Computed values

According to DFT (PBEsol), NaAuSe₂ (C2/m) has a calculated band-gap energy of 0.00 eV. At the SCAN+rVV10 level, GaAlIn₂Sb₄ (Cm) shows a calculated band-gap energy of 0.00 eV. According to DFT-LDA, Sc2InAlC (P4/mmm) has a calculated band-gap energy of 0.00 eV. At the optB88-vdW level, MoRuSi (I4mm) shows a calculated band-gap energy of 0.00 eV. At the r2SCAN+D3(BJ) level, Zn4InGaO7 (P63/mmc) (-1.2% biaxial strain in the (11-20) plane) shows a calculated band-gap energy of 1.55 eV. Measurements on Zn4InGaO7 (amorphous) find an optical gap of 2.85 eV (298 K, nominal target composition, film Zn content differs, Tauc plot). At the HSE06 hybrid DFT level, LaRu₂SiAs (I4mm) (at 6 GPa) shows a calculated band-gap energy of 0.00 eV. At the DFT-LDA level, ordered Ru₂Ge₀.₅Si₀.₅ (P4/mmm) (on the lattice of Pt4GeSi) shows a calculated band-gap energy of 0.00 eV. According to AM05, K5H4F (R-3m) has a calculated band-gap energy of 3.41 eV.